{"compound": "CoSe2 (cobalt diselenide)", "space_group": "P-3m1", "method": "r2SCAN+rVV10", "density [g/cm³]": 6.77, "energy above competing phases [meV/atom]": 55, "cohesive energy [eV/atom]": 3.77, "states at Fermi level [per eV per atom]": 0.55, "measured": "CoSe2 (Pa-3): density = 7.1618 g/cm³ (300 K)"}
{"compound": "Cs2La3BiTe4", "space_group": "Cmmm", "method": "r2SCAN+rVV10", "density [g/cm³]": 5.68, "cohesive energy [eV/atom]": 4.30}
{"compound": "La2In3Pb5 intermetallic", "space_group": "Cmmm", "method": "r2SCAN meta-GGA", "density [g/cm³]": 9.33, "energy above competing phases [meV/atom]": 66, "cohesive energy [eV/atom]": 3.31, "states at Fermi level [per eV per atom]": 0.50}
{"compound": "K2NiF4-type Sr2FeO4", "method": "r2SCAN meta-GGA", "density [g/cm³]": 5.37, "energy above competing phases [meV/atom]": -22, "cohesive energy [eV/atom]": 5.33, "states at Fermi level [per eV per atom]": 0.11}
{"compound": "Sr6SnO8 (strontium tin oxide)", "space_group": "Fm-3m", "method": "r2SCAN meta-GGA", "density [g/cm³]": 4.93, "energy above competing phases [meV/atom]": 31, "cohesive energy [eV/atom]": 5.24}
{"compound": "Zr3W2Si3C", "space_group": "P6_3/mcm", "method": "r2SCAN meta-GGA", "density [g/cm³]": 8.92, "energy above competing phases [meV/atom]": 4, "cohesive energy [eV/atom]": 6.80, "states at Fermi level [per eV per atom]": 0.50}
{"compound": "Zn4PtO5 (zinc platinum oxide)", "space_group": "P4_2/mmc", "method": "r2SCAN meta-GGA", "density [g/cm³]": 7.40, "energy above competing phases [meV/atom]": 45, "cohesive energy [eV/atom]": 3.95}
{"compound": "B3ON2F", "space_group": "P2_12_12_1", "method": "r2SCAN+rVV10", "density [g/cm³]": 2.21, "energy above competing phases [meV/atom]": 28, "cohesive energy [eV/atom]": 6.58}
{"compound": "Ge2WO6", "space_group": "Cmmm", "method": "r2SCAN+rVV10", "density [g/cm³]": 7.87, "cohesive energy [eV/atom]": 5.66}
{"compound": "TiWC2", "space_group": "R3m", "method": "r2SCAN meta-GGA", "density [g/cm³]": 10.46, "energy above competing phases [meV/atom]": 0, "cohesive energy [eV/atom]": 7.58, "states at Fermi level [per eV per atom]": 0.11}
{"compound": "Hg2TaF6 (mercury tantalum fluoride)", "space_group": "P-31c", "method": "r2SCAN+rVV10", "density [g/cm³]": 7.97, "energy above competing phases [meV/atom]": 20, "cohesive energy [eV/atom]": 4.35, "states at Fermi level [per eV per atom]": 0.06}
{"compound": "V2SiO4", "space_group": "Pmma", "method": "r2SCAN meta-GGA", "density [g/cm³]": 4.55, "cohesive energy [eV/atom]": 6.19}
{"compound": "PrAu2Ga2 intermetallic", "space_group": "P4/nmm", "method": "r2SCAN meta-GGA", "density [g/cm³]": 10.96, "energy above competing phases [meV/atom]": -22, "states at Fermi level [per eV per atom]": 0.47}
{"compound": "Sr2CdS3", "space_group": "P2/m", "method": "r2SCAN+rVV10", "density [g/cm³]": 3.99, "energy above competing phases [meV/atom]": 69, "cohesive energy [eV/atom]": 4.25}
{"compound": "Rb2Ti30Mo6N39 (rubidium titanium molybdenum nitride)", "space_group": "P-31m", "method": "r2SCAN meta-GGA", "density [g/cm³]": 5.78, "cohesive energy [eV/atom]": 6.31, "states at Fermi level [per eV per atom]": 0.36}
{"compound": "La9C48O8", "space_group": "R-3m", "method": "r2SCAN+rVV10", "density [g/cm³]": 4.17, "energy above competing phases [meV/atom]": 37, "cohesive energy [eV/atom]": 7.42, "states at Fermi level [per eV per atom]": 0.29}
{"compound": "Th3Ni3Sb4", "space_group": "R3m", "method": "r2SCAN meta-GGA", "density [g/cm³]": 8.52, "energy above competing phases [meV/atom]": 287, "cohesive energy [eV/atom]": 4.89}
{"compound": "Sr2(SO4)2·H2O", "space_group": "P3_121", "method": "r2SCAN meta-GGA", "density [g/cm³]": 3.25, "energy above competing phases [meV/atom]": 16, "cohesive energy [eV/atom]": 4.78}
{"compound": "Zn2Pd2W3MoS16", "space_group": "Cmm2", "method": "r2SCAN+rVV10", "density [g/cm³]": 4.05, "energy above competing phases [meV/atom]": 236, "cohesive energy [eV/atom]": 4.34}
{"compound": "GeMoS2Cl4", "space_group": "P312", "method": "r2SCAN+rVV10", "density [g/cm³]": 2.89, "energy above competing phases [meV/atom]": 21, "cohesive energy [eV/atom]": 3.76}
{"compound": "Cu2Ge3O8", "space_group": "C2/m", "method": "r2SCAN+U+rVV10", "density [g/cm³]": 5.93, "energy above competing phases [meV/atom]": 69}
{"compound": "Sc4Mg11Si (scandium magnesium silicide)", "space_group": "P-6m2", "method": "r2SCAN meta-GGA", "density [g/cm³]": 2.18, "energy above competing phases [meV/atom]": 120, "cohesive energy [eV/atom]": 2.51, "states at Fermi level [per eV per atom]": 0.53}
{"compound": "Lu3Y3NiCuGe4", "space_group": "P2/c", "method": "r2SCAN meta-GGA", "density [g/cm³]": 7.73, "energy above competing phases [meV/atom]": 96, "cohesive energy [eV/atom]": 4.86, "states at Fermi level [per eV per atom]": 0.54}
{"compound": "CuAu2O4 (copper gold oxide)", "space_group": "I4_1/a", "method": "r2SCAN+U+rVV10", "density [g/cm³]": 10.48, "energy above competing phases [meV/atom]": -8}
{"compound": "Cd3Zn2TeSe4", "space_group": "Imm2", "method": "r2SCAN+rVV10", "density [g/cm³]": 5.64, "energy above competing phases [meV/atom]": 29, "cohesive energy [eV/atom]": 2.76}
{"compound": "TiSi8N12", "space_group": "Pm", "method": "r2SCAN meta-GGA", "density [g/cm³]": 3.24, "energy above competing phases [meV/atom]": 50, "cohesive energy [eV/atom]": 6.02}
{"compound": "Y7NiPd2H (yttrium nickel palladium hydride)", "space_group": "Cmc2_1", "method": "r2SCAN meta-GGA", "density [g/cm³]": 5.58, "cohesive energy [eV/atom]": 4.48, "states at Fermi level [per eV per atom]": 1.066}
{"compound": "Ta4NbC5 (tantalum niobium carbide)", "space_group": "I4/m", "method": "r2SCAN meta-GGA", "density [g/cm³]": 13.07, "energy above competing phases [meV/atom]": 7, "cohesive energy [eV/atom]": 8.31, "states at Fermi level [per eV per atom]": 0.31}
{"compound": "K2NaLa2V3O12", "space_group": "C2/c", "method": "r2SCAN meta-GGA", "density [g/cm³]": 3.81, "energy above competing phases [meV/atom]": 25, "cohesive energy [eV/atom]": 5.85}
{"compound": "K2Zn21Se22 (potassium zinc selenide)", "space_group": "Pm", "method": "r2SCAN+rVV10", "density [g/cm³]": 5.14, "energy above competing phases [meV/atom]": 27, "cohesive energy [eV/atom]": 2.99}
{"compound": "InClF2", "space_group": "Imma", "method": "r2SCAN+rVV10", "density [g/cm³]": 4.65, "energy above competing phases [meV/atom]": 57, "cohesive energy [eV/atom]": 3.73}
{"compound": "La47MgNi15N (lanthanum magnesium nickel nitride)", "space_group": "Cm", "system": "spin-unpolarized", "method": "r2SCAN meta-GGA", "density [g/cm³]": 6.42, "cohesive energy [eV/atom]": 4.26, "states at Fermi level [per eV per atom]": 1.051}